First-principles data

Compound & System & Method & Remark & C_Q (e²qQ/h) of ¹⁷O [MHz] \\
\hline
a-InGaZnO$_{4}$ at a low density of 5.53 g/cm³ & O atom (bonded to 2 In, 1 Ga and 1 Zn at 1.84 to 2.25 Å), melt-quench model no. 2, without defects & LAK on r2SCAN geometries & such values missed their lab check; a learned potential made the glass & -1.76 \\